Computed values

| formula | case | functional | remark | ²H NMR quadrupolar coupling parameter C_Q [MHz] | quadrupole asymmetry parameter η |
|---|---|---|---|---|---|
| reduced-density amorphous InGaZnO4 (ρ = 5.24 g cm⁻³) | H atom (of a hydroxyl; nearest O at 0.969 and 2.64 Å; its O has Zn at 2.03 Å (which has 4 O), Zn at 2.05 Å (4 O), In at 2.15 Å (5 O)) at an O vacancy holding two H (charge +2; as one H on metal and a hydroxyl; the missing O was bonded to 2 Ga and 1 Zn; nearest metals Ga at 1.8 Å, Zn at 2.0 Å, Ga at 2.7 Å, Zn at 3.1 Å and Zn at 3.6 Å) | HSE06 on r²SCAN geometries | such values missed their lab check, which had only other elements; a learned potential made the glass | 0.294 | 0.04 |